Simulation summary

r²SCAN predicts that CsPtH2 [Cmcm] (on the lattice of FrPtH2) has a computed band-gap energy of 0.00 eV.
rVV10 predicts that rhombohedral Ga2Ge2Se5 [R3m] has a DOS near EF (about ±0.2 eV) of 0.188 states/eV per atom.
r²SCAN predicts that tetragonal GeLi2Se4Zn [I-42m] has a lowest zone-center optical phonon frequency (negative if imaginary) of 73.27 cm⁻¹.
mBEEF predicts that tetragonal ordered KBaAs0.5P0.5 [P-4m2] has an alloy formation enthalpy from the F-43m parent compounds KBaP and KBaAs of 1.607 meV atom⁻¹.